Calculated properties

formula  symmetry  case  theory  remark  result
ZnO  -  O self-interstitial, total magnetic moment 1 μB for q = +1 and 0 μB for q = 0  HSE06 hybrid DFT  such values missed their lab check  effective phonon energy ħΩ in charge state +1, along the +1/0 configuration coordinate 29 meV; relaxation energy in charge state 0, from the equilibrium geometry of charge state +1 1.31 eV; Huang–Rhys factor on the q = 0 potential energy surface, starting from the q = +1 structure 36; effective phonon energy ħΩ in charge state 0, along the +1/0 configuration coordinate 34 meV
GaAs  -  Cl incorporated on the As sublattice, total magnetic moment 1 μB for q = +1 and 0 μB for q = 0  DD-r2SCAN  one charge is never the lowest (negative U); one vibration describes it poorly; such values missed their lab check  effective phonon energy ħΩ in charge state +1, along the +1/0 configuration coordinate 11 meV; Huang–Rhys factor on the q = 0 potential energy surface, starting from the q = +1 structure 40; effective phonon energy ħΩ in charge state 0, along the +1/0 configuration coordinate 16 meV
HfZrO4  Pc  Si on Hf's site, net spin 1 μB at charge +1 and 0 μB at charge 0  DD-r2SCAN  it has rearranged away from the named sites; such values missed their lab check  effective phonon energy ħΩ in charge state +1, along the +1/0 configuration coordinate 30 meV; relaxation energy in charge state 0, from the equilibrium geometry of charge state +1 1.61 eV; Huang–Rhys factor on the q = 0 potential energy surface, starting from the q = +1 structure 49; effective phonon energy ħΩ in charge state 0, along the +1/0 configuration coordinate 29 meV; PL FWHM (0 K, electron capture, initial charge +1) 0.59 eV
baddeleyite (ZrO2)  -  Pd incorporated on the Zr sublattice, total spin moment of 2 μB in the +2 charge state and 1 μB in the +1 charge state, with a metastable structure in the +2 charge state  HISS  the same atoms are lower as another defect; such values missed their lab check  effective phonon energy ħΩ in charge state +2, along the +2/+1 configuration coordinate 34 meV; relaxation energy in charge state +1, from the equilibrium geometry of charge state +2 1.43 eV; Huang–Rhys factor on the q = +1 potential energy surface, starting from the q = +2 structure 34; effective phonon energy ħΩ in charge state +1, along the +2/+1 configuration coordinate 37 meV; PL FWHM (0 K, electron capture, initial charge +2) 0.59 eV
GaN  -  Fe incorporated on the Ga sublattice adjacent to F at an interstitial site, total spin moment of 3 μB in the +1 charge state and 4 μB in the 0 charge state, with a metastable structure in the +1 charge state  DD-r2SCAN  the same atoms are lower as another defect; the pair isn't bound at some charges; such values missed their lab check  effective phonon energy ħΩ in charge state +1, along the +1/0 configuration coordinate 28 meV; relaxation energy in charge state 0, from the equilibrium geometry of charge state +1 0.50 eV; Huang–Rhys factor on the q = 0 potential energy surface, starting from the q = +1 structure 11; effective phonon energy ħΩ in charge state 0, along the +1/0 configuration coordinate 38 meV; PL FWHM (0 K, electron capture, initial charge +1) 0.41 eV
alpha-quartz SiO2  -  Al incorporated on the Si sublattice adjacent to F at an interstitial site, total magnetic moment 1 μB for q = +1 and 0 μB for q = 0  r2SCAN meta-GGA  the same atoms are lower as another defect; one charge would lose its carrier to a band; depends on the cell's size; such values missed their lab check  effective phonon energy ħΩ in charge state +1, along the +1/0 configuration coordinate 23 meV; relaxation energy in charge state 0, from the equilibrium geometry of charge state +1 0.47 eV; Huang–Rhys factor on the q = 0 potential energy surface, starting from the q = +1 structure 7.1; effective phonon energy ħΩ in charge state 0, along the +1/0 configuration coordinate 32 meV; PL FWHM (0 K, electron capture, initial charge +1) 0.51 eV
cubic Y2O3  Ia-3  Co on Y's site, on the Y site with 6 O neighbours at a mean 2.28 Å, net spin 6 μB at charge +2 and 5 μB at charge +1, in a metastable form at charge +1  r2SCAN meta-GGA  the same atoms are lower as another defect; the spin is unsure; one charge would lose its carrier to a band; such values missed their lab check  effective phonon energy ħΩ in charge state +2, along the +2/+1 configuration coordinate 27 meV; relaxation energy in charge state +1, from the equilibrium geometry of charge state +2 0.94 eV; Huang–Rhys factor on the q = +1 potential energy surface, starting from the q = +2 structure 22; effective phonon energy ħΩ in charge state +1, along the +2/+1 configuration coordinate 35 meV; PL FWHM (0 K, electron capture, initial charge +2) 0.50 eV
rutile TiO2  P4_2/mnm, #136  Fe incorporated on the Ti sublattice, total magnetic moment 4 μB for q = 0 and 5 μB for q = -1  HSE06 hybrid DFT  depends on the cell's size; such values missed their lab check  effective phonon energy ħΩ in charge state 0, along the 0/-1 configuration coordinate 33 meV; relaxation energy in charge state -1, from the equilibrium geometry of charge state 0 1.34 eV; Huang–Rhys factor on the q = -1 potential energy surface, starting from the q = 0 structure 32; effective phonon energy ħΩ in charge state -1, along the 0/-1 configuration coordinate 36 meV; PL FWHM (0 K, electron capture, initial charge 0) 0.60 eV